Simulation summary

the aqueous cleavage of the Si-N bond of SiF2-NH in the ring SiF2NH(SiH2NH) (a cluster model of silicon nitride) by water, 3 further explicit waters, in pure water, associative path
functional: ωB97M-V/SMD//B3LYP-D4
remark: this method missed its lab check; ωB97M-V's Si-N barriers are far below those from measured etch rates
ΔG‡(25 °C, largest rise from reactants or any earlier minimum): 27.6 kJ/mol
log10 of the reaction rate per bond in 1/s from the Eyring equation for pure water at 25 °C: 8.0

H₃PO₄-mediated Si–O bond hydrolysis in SiF₃–OSi(OH)F₂ (SiO₂ cluster model) in water, microsolvated by 3 extra waters, 1 mol/L etchant, associative route, not the most favorable path found
functional: ωB97M-V/SMD//B3LYP-D4
remark: this method missed its lab check; rough, as a constrained structure stands in for a saddle
ΔG‡(25 °C, largest rise from reactants or any earlier minimum): 51.1 kJ/mol

aqueous H₃PO₄ attack breaking the Si-O bond of Si(CF₃)(OH)₂-OSiH₃ (cluster model of a low-k dielectric film or a silane monolayer), 3 additional explicit H₂O, etchant at 1 mol L⁻¹, associative reaction path
functional: LC-ωPBE-D3(BJ)/SMD//B3LYP-D4
remark: this method missed its lab check
ΔG‡(25 °C, largest rise from reactants or any earlier minimum): 51.4 kJ/mol
decadic logarithm of the Eyring–Polanyi rate per bond in s⁻¹ at 25 °C with etchant at 1 mol dm⁻³: 3.8

the aqueous cleavage of the Si-O bond of Si(OH)3-OH by F⁻, 2 further explicit waters, etchant at 1 mol/L, associative path
functional: r²SCAN-D4/SMD//B3LYP-D4
remark: this method missed its lab check
ΔG‡(25 °C, largest rise from reactants or any earlier minimum): 61.5 kJ/mol
decadic logarithm of the Eyring–Polanyi rate per bond in s⁻¹ at 25 °C with etchant at 1 mol dm⁻³: 2.0

the aqueous cleavage of the Si-N bond of Si(OH)3-NHSiH3 (a cluster model of silicon nitride) by water, 2 further explicit waters, in pure water, associative path
functional: ωB97M-V/C-PCM//B3LYP-D4
remark: this method missed its lab check; ωB97M-V's Si-N barriers are far below those from measured etch rates
ΔG‡(25 °C, largest rise from reactants or any earlier minimum): 96.1 kJ/mol
log10 of the reaction rate per bond in 1/s from the Eyring equation for pure water at 25 °C: -4.0

the aqueous cleavage of the Ge-O bond of Ge(OH)3-OGe(OH)3 (a cluster model of GeO2) by OH⁻, no further explicit waters, etchant at 1 mol/L, associative path
functional: LC-ωPBE-D3(BJ)/SMD//B3LYP-D4
remark: this method missed its lab check; with so few waters the barrier may be far off
ΔG‡(25 °C, largest rise from reactants or any earlier minimum): 33.5 kJ/mol
decadic logarithm of the Eyring–Polanyi rate per bond in s⁻¹ at 25 °C with etchant at 1 mol dm⁻³: 6.9

the aqueous cleavage of the Si-Ge bond of SiF3-Ge(SiH3)3 (a cluster model of SiGe) by water, 3 further explicit waters, in pure water, associative path
functional: ωB97M-V/SMD//B3LYP-D4
remark: this method missed its lab check; ωB97M-V's barriers for Ge and SiGe are far above those from measured etch rates
ΔG‡(25 °C, largest rise from reactants or any earlier minimum): 54.5 kJ/mol
log10 of the reaction rate per bond in 1/s from the Eyring equation for pure water at 25 °C: 3.3

cleavage of the Si–O bond in Si(CH₃)F₂-OSiH₃, a molecular model of low-k organosilicate glass, by the HF₂⁻ ion in water, 3 additional explicit H₂O, etchant at 1 mol L⁻¹, associative reaction path
functional: ωB97M-V/SMD//B3LYP-D4
remark: this method missed its lab check; the vibrations don't confirm a saddle
ΔG‡(25 °C, largest rise from reactants or any earlier minimum): 49.1 kJ/mol
decadic logarithm of the Eyring–Polanyi rate per bond in s⁻¹ at 25 °C with etchant at 1 mol dm⁻³: 4.2
per-bond log_10(k_TST/L mol⁻¹ s⁻¹) at 25 °C in the dilute limit: 4.2